Simulation summary

## Gd3ScO in Pm-3m, -1.2% biaxial strain in the (001) plane
DFT-HSE06 results
remark: not the ground state
volume: 24 Å³/atom

## YScO3 in R32
r2SCAN+D3(BJ)-ATM results
volume: 13 Å³/atom

## AlSiCN in P3m1
DFT-PBEsol results
volume: 10 Å³/atom

## Au2CaGeSe2Te2 in C2
DFT-r2SCAN results
remark: doubtful: the cells may differ in a second way, such as a distortion that only some of them made, so their differences needn't come from the stated change
volume: 30 Å³/atom

## TaNb2Mo5 in I4/mmm
PET-OMat-S (machine-learned potential) results
volume: 17 Å³/atom

## GaAuMg2S4 in I-42m
DFT-PBEsol results
volume: 22 Å³/atom

## YKTe2 in P-3m1
DFT-PBEsol results
volume: 35 Å³/atom

## AlIn3N3P in P3m1
DFT-PBEsol results
volume: 16 Å³/atom